Simulation summary

According to DFT-r2SCAN, Au3Sn6Bi2Sb (space group C2/m) has a formation energy per atom of 0.00 eV atom⁻¹.
According to DFT-HSE06, Hf3Ge (space group Pm-3m) has a density of states within about 0.2 eV of the Fermi energy of 0.518 states/eV per atom and an average vF of 4.839 10⁵ m/s.
According to DFT-r2SCAN, K3HfZr2Te6 (space group Cm) has an average distance from Zr to its 6 nearest neighbors of 2.959 Å and an average distance from Hf to its 6 nearest neighbors of 2.925 Å.
According to PET-OMAD-S+D3(BJ) (machine-learned potential), BeSe (space group P4/nmm) (uniaxial strain ε = -0.5% along [100]) has an E(ε) − E(0) of 0.177 meV/atom and a uniaxial stress (tension positive) of -0.679 GPa.